DFT results

1. Cr₇Ir (space group I4/mmm, no. 139): r2SCAN meta-GGA (remark: doubtful) softest optical mode frequency at q = 0 (negative if unstable) 153.8 cm⁻¹
2. AgAuN4Te2 (space group P-1), +0.75% uniaxial strain along [010]: r²SCAN+D3(BJ) (remark: without LO-TO splitting) highest-frequency Γ mode without LO–TO splitting 2399 cm⁻¹
3. delafossite AgAlO2 (space group R-3m): HSE06 hybrid DFT (remark: doubtful: it includes the strain energy of another functional's geometry) total energy with respect to the P63/mmc structure -0.31 meV/atom
4. CsAuMgTe₂ (space group Cmme, no. 67): RS-DDH calculated band gap 3.28 eV
5. Al2Te3 (space group Cc), at 1 GPa: HSE06 hybrid DFT calculated smallest direct gap 2.240 eV [experimental value: Al2Te3 (wurtzite, P63mc) at ambient pressure: optical gap 2.2 eV (300 K)]
6. K2Li2SeTe (space group P4mm): MS-PBEl calculated band gap 2.96 eV
7. Mg₅Zn₂O₇ (space group I4/mmm, no. 139), at 5 GPa: PET-MAD-S 1.6+D3(BJ) (machine-learned potential) mean atomic volume 9.0 Å^3/atom
8. ordered ZrGa₀.₅Al₁.₅ (space group R-3m, no. 166): PET-MAD-S 1.6 (machine-learned potential) stiffness matrix element C44 96.66 GPa, Poisson's ratio (Voigt–Reuss–Hill average) 0.170, longitudinal wave speed cL in a polycrystal 6.644 km/s, vt (polycrystal) 4.189 km/s, Debye temperature derived from elastic moduli 531.8 K
9. HRhS₂ (space group Pmn2₁, no. 31), +2% biaxial strain in the (010) plane, other dimensions held: r²SCAN+D3(BJ) strain energy per atom 7.955 meV/atom, average of the two in-plane principal stresses (tension taken as positive) 3.893 GPa
10. LaAu₂Zn₂ (space group I4/mmm, no. 139), +1.5% uniaxial strain along [001]: DFT (PBEsol) (remark: without LO-TO splitting) highest-frequency Γ mode without LO–TO splitting 163 cm⁻¹
11. NbRuCu (space group I4mm, no. 107): DFT (PBEsol) softest optical mode frequency at q = 0 (negative if unstable) 170.1 cm⁻¹, phonon resistivity ρph perpendicular to c at T = 300 K 77.16 μΩ·cm, c-axis electron-phonon resistivity at 300 K 57.38 μΩ·cm, EPC constant λ 1.750, electron mean free path at 300 K 10.48 nm
12. MgMn₆Se₅Te₂ (space group R3m, no. 160), on the lattice of MgZn6Se5Te2: HSE06 hybrid DFT magnetic moment 2.14 Bohr magnetons per atom